{"formula": "interstitial O in amorphous In-Ga oxide (In:Ga = 3:1)", "case": "at a site where it rests at charge 0 as a peroxide ion, with O bonded to In at 2.20 Å, In at 2.24 Å, and O bonded to Ga at 1.89 Å, In at 2.14 Å", "xc": "r2SCAN", "remark": "a learned potential made the glass; not checked against measurements, and a related check on crystals missed; one site in one model", "(0/2-) level relative to the valence band maximum [eV]": 0.84}
{"formula": "the reaction SiH2F2* → SiH2F* + F* on Ru/Si-terminated CsCl-type RuSi(110)", "xc": "RPBE//rev-vdW-DF2", "remark": "it probably has a faster way to split", "reaction barrier measured from the adsorbed reactant [eV]": 1.29, "saddle-point energy with respect to the gaseous reactant [eV]": 0.35}
{"formula": "an adatom of F on free-standing monolayer GaS", "xc": "HSE06", "remark": "the same atoms are lower as another defect; not checked against measurements", "neutral defect formation energy referenced to F2 gas [eV]": -1.48}
{"formula": "Rh2Si", "sg": "Pnma, orthorhombic", "case": "stoichiometric compound", "xc": "RPBE + transition-state theory with r2SCAN vibrations", "remark": "the same calculation in r2SCAN missed its lab check on diffusion in compounds; a lower path may exist", "Arrhenius activation energy of the a-axis net-transport diffusion coefficient (not the tracer one) of Si at 300 °C [eV]": 3.80, "lg D of Si parallel to a at 100 °C, mass-transport diffusivity rather than tracer diffusivity, D in cm² s⁻¹": -51.1, "lg D of Si parallel to a at 300 °C, mass-transport diffusivity rather than tracer diffusivity, D in cm² s⁻¹": -33.2, "lg D of Si parallel to a at 400 °C, mass-transport diffusivity rather than tracer diffusivity, D in cm² s⁻¹": -28.3}
{"formula": "isolated S⁰–Ni⁰ atom pair", "case": "lowest-energy state found, zero impact parameter, as a function of c.m. collision energy", "xc": "scalar-relativistic Hartree-Fock", "remark": "not checked against measurements", "distance of closest approach at 1000 eV [Å]": 0.4747, "distance of closest approach at 3000 eV [Å]": 0.3188}
{"formula": "low-density non-crystalline InGaZnO4 (mass density 5.53 g/cm³)", "case": "Zn atom (bonded to 4 O; 3.00 Å from the defect) at an O vacancy (charge +2; the missing O was bonded to 3 In and 1 Ga; nearest metals In at 1.7 Å, Ga at 2.5 Å, In at 2.5 Å, In at 2.6 Å and Zn at 3.0 Å)", "xc": "LAK on r2SCAN geometries", "remark": "such values missed their lab check; a learned potential made the glass; includes a lasting rearrangement of the glass", "⁶⁷Zn C_Q [MHz]": -19.2}
{"formula": "the gas-phase reaction Zr(NMe2)3(OMe) → ZrH(NMe2)3 + HCHO", "xc": "transition-state theory on ωB97M(2)//PBE0-D3(BJ)", "remark": "not checked against measurements; the saddle lies below the separated products", "log10 k∞ (s⁻¹) at 200 °C": -13.7, "log10 k∞ (s⁻¹) at 300 °C": -9.0, "log10 k∞ (s⁻¹) at 400 °C": -5.6}
{"formula": "the aqueous equilibrium C2H3O3⁻ ⇌ C2H2O3²⁻ + H⁺", "case": "ligand, in any protonation state: glycolate", "xc": "ωB97M-V/SMD//B3LYP-D4 with 12 explicit outer waters plus a DLPNO-CCSD(T) correction found without them", "remark": "the method's mean absolute error on like measurements is 1.0 log units", "pK_a at 25 °C": 16.4}